DFT results

dissociation of SiF$_2$I$_2$* into SiF$_2$I* and I* on Si-terminated hexagonal MoSi$_2$(10-11)
functional: harmonic transition-state theory on RPBE//rev-vdW-DF2
remark: the surface itself rearranges
log10 of the reverse rate constant in s⁻¹ at 300 °C, per site at unit coverages: 0.1

O_i point defect near the interface of a-HfO$_2$ on a-In$_2$O$_3$, interface 2, depth 3.4 Å into a-HfO$_2$, CN(Hf) = 3 and CN(O) = 1 for charge 0, CN(Hf) = 3 for charge -2
functional: HSE06
remark: one site in one model; shallow levels aren't counted
lowest-formation-energy charge state across the whole amorphous In$_2$O$_3$ band gap: 0.00 e